trigonal Fe4WNb [P-3m1, trigonal] was studied in DFT (r2SCAN), where its average volume per atom equals 13.3 A^3/atom.
orthorhombic CuSi2P3 [Imm2, orthorhombic] was studied in HSE06 + spin-orbit coupling, where its electron band mass equals 0.37 m_e.